Compound & Space group & Case & Theory & Remark & Surface formation energy [J m-2] \\
\hline
TiNi4(110) slab & I4/m & 15.9 Å thick film & DFT (LDA) & doubtful: it includes the strain energy of another functional's geometry & 2.87 \\
LaIrAl2(001) slab & Cmcm & 11.0 Å thick film & SevenNet-0 (machine-learned potential) & - & 0.97 \\
HfZrMo(100) slab & I4mm & 8.4 Å thick film & DFT-PBEsol & - & 2.15 \\
Ga5AlP4As2(010) slab & Cm & 11.7 Å thick film & DFT-HSE06 & - & 0.73 \\